Calculated properties

reduced-density amorphous InGaZnO<sub>4</sub> (ρ = 5.53 g cm⁻³), Zn atom (bonded to 4 O; 3.15 Å from the defect) at an O vacancy holding two H (charge +2; as one H on metal and a hydroxyl; the missing O was bonded to 2 In and 2 Zn; nearest metals In at 1.9 Å, In at 2.1 Å, Zn at 2.4 Å, Zn at 3.1 Å and Ga at 3.6 Å) | DFT (r2SCAN) (remark: not checked against measurements; a learned potential made the glass; without the cell's charged background, about 0.2 eV higher per unit of positive charge; with the core hole its sign may differ) | Zn 1s XPS binding energy shift (initial-state approximation) referenced to the mean of all Zn sites in the defect-free film 0.62 eV | initial-state ΔBE(Zn 1s) vs. the same atom without the defect 0.39 eV
Si_3≡Si• defect near the interface of the HfO<sub>2</sub>/SiO<sub>2</sub>/Si(001) stack, 0.4 Å into the Si from interface 1, the upper (001) face of Si against SiO2, total charge 0, reaction: Si-H → bare Si + H in a nearby bond | RPBE (remark: one path at one site in one model; the same calculation in HSE06 missed its lab check) | forward activation energy 2.29 eV
Ir(211) surface reaction cyclo[CH(O)CH<sub>2</sub>CH<sub>2</sub>CHCHCH<sub>2</sub>CH<sub>2</sub>CH]* → 1,5-cyclooctadiene* + O*, cod: 1,5-cyclooctadiene | rev-vdW-DF2 | d<sub>TS</sub>(O-C), breaking bond 2.09 Å | imaginary frequency of the transition state (magnitude, rigid slab) 369 1/cm | total net Bader charge of the adsorbed species in the TS geometry -0.57 e | change in forward activation energy on including zero-point energy -0.06 eV
CO adsorbed on Ru(0001), with a quarter layer of O in hcp hollows (2×2), coverage 0.99 per nm², intact | r²SCAN+rVV10 | shortest bond length between an C atom of the adsorbate and an Ru atom of the surface 1.89 Å | largest-magnitude change in C-O bond length on adsorption (signed) 0.021 Å